First-principles data

a-InGaZnO<sub>4</sub>, H atom (neighbours Ga at 1.60 Å (which has 4 O); nearest O at 2.39 and 2.43 Å) at interstitial H (charge -1; as H on metal; nearest metals Ga at 1.6 Å, Ga at 2.6 Å, In at 2.7 Å, Zn at 2.9 Å and Ga at 3.0 Å) / LAK on r2SCAN geometries (remark: such values missed their lab check, which had only other elements; a learned potential made the glass; usually not the lowest form at this charge) / NQCC C_Q for ²H 0.069 MHz / EFG tensor asymmetry 0.12